DFT results

We ran r2SCAN+rVV10 on (cyclopentadienyl)tris(dimethylamido)hafnium adsorbed on a full inhibitor layer of (dimethylamino)trimethylsilane (bound by SiMe3(NMe2) → SiC5H14N* + ½ H2; 2.0 per nm²) on clean tungsten (110) surface (simulation cell cross-section 1.48 nm²) (remark: not checked against measurements) and found that its molecular ΔE<sub>ads</sub> (negative for binding) is -0.68 eV.
We ran transition-state theory with Eckart tunneling on r2SCAN-D4//ωB97X-D3(BJ) on InCl<sub>3</sub> + CH<sub>3</sub> → InCl<sub>2</sub> + CH<sub>3</sub>Cl (abstraction, gas phase) and found that its common logarithm of the high-pressure limiting rate coefficient in cm³ molecule⁻¹ s⁻¹ at 100 °C is -16.7, its common logarithm of the high-pressure limiting rate coefficient in cm³ molecule⁻¹ s⁻¹ at 200 °C is -15.6, its common logarithm of the high-pressure limiting rate coefficient in cm³ molecule⁻¹ s⁻¹ at 300 °C is -14.9 and its common logarithm of the high-pressure limiting rate coefficient in cm³ molecule⁻¹ s⁻¹ at 400 °C is -14.4.
We ran r2SCAN meta-GGA on an O atom (bonded to 4 In at 2.14 to 2.23 Å) in amorphous In-Ga-Zn oxide (In:Ga:Zn = 10:1:1) (defect-free, quenched sample 4) (remark: such values missed their lab check; a learned potential made the glass) and found that its ¹⁷O quadrupole coupling constant (C_Q) is 1.35 MHz and its EFG asymmetry parameter η is 0.70.
When the gas-phase reaction Al(NMe2)3 → AlH(NMe2)2 + MeN=CH2 is calculated with transition-state theory on PBE0-D3(BJ) (remark: not checked against measurements; the saddle lies below the separated products), the log10[k∞(200 °C)/s⁻¹] is -5.7, the log10[k∞(300 °C)/s⁻¹] is -2.3 and the log10[k∞(400 °C)/s⁻¹] is 0.1.